Calculated properties

GGA-PBEsol run on Al4InPSb4(100) surface in I-4, 14.4 Å thin film finished: ionization potential (IP) = 4.95 eV
SOGGA run on Sn2CaTe3(11-20) surface in P-3m1, 6.7 Å thin film finished: ionization potential (IP) = 4.20 eV
HSE run on In2Cs2As2O(010) surface in C2/m, 8.7 Å thin film finished: ionization potential (IP) = 4.11 eV
r²SCAN run on InAsO4(100) surface in I41/amd, 10.3 Å thin film finished: ionization potential (IP) = 8.18 eV
LDA run on Al2CuAgSe4(100) surface in I-42m, 14.0 Å thin film finished: ionization potential (IP) = 5.72 eV
MGGAC run on BaAgP in P63/mmc, (11-20) surface, 11.1 Å film finished: ionization potential (IP) = 3.52 eV
HSE run on Ba4SbTe2Br in I4/mmm, (100) surface, 13.8 Å film finished: ionization potential (IP) = 3.61 eV
r2SCAN+D3(BJ)-ATM run on ZrLu2O5(110) surface in Cmcm, 7.6 Å thin film finished: ionization potential (IP) = 5.79 eV